Crystal  Space group  Case  Functional  Remark  Result
α-Al2O3  R-3c, rhombohedral  O vacancy defect, charge +2, atom: Al with 5 O at 1.78 to 1.94 Å, 2.2 Å from the defect  HSE06 ΔSCF on r2SCAN geometries  such values missed their lab check, which had only other elements  change in aluminum 2p binding energy from its perfect-crystal value 1.07 eV
wurtzite AlN  -  O in an interstitial position, charge -2, atom: Al with 1 O at 1.79 Å and 4 N at 1.96 to 2.01 Å, 1.8 Å from the defect  r2SCAN ΔSCF  such values missed their lab check, which had only other elements  change in aluminum 2p binding energy from its perfect-crystal value -1.25 eV; Al 2p BE shift due to initial-state effects, relative to the perfect lattice -1.20 eV; final-state relaxation contribution to the Al 2p BE shift from the perfect-lattice value -0.05 eV